crystal	symmetry	system	functional	remark	thermal conductivity (lattice part, 200 K) [W m-1 K-1]	thermal conductivity (lattice part, 400 K) [W m-1 K-1]	thermal conductivity (lattice part, 600 K) [W m-1 K-1]
wurtzite ZnO	P63mc	H_O, q = +1, defect density 1×10²⁰ cm⁻³, without phonon-carrier scattering, orientational average	HSE06 (partly with r2SCAN force constants) + T-matrix and Boltzmann transport	the same calculation in r2SCAN missed its lab check on dopants that give free carriers; the defect's scattering is probably a little low; rough, as an atom is too loosely held to be harmonic	39.8	22.6	15.5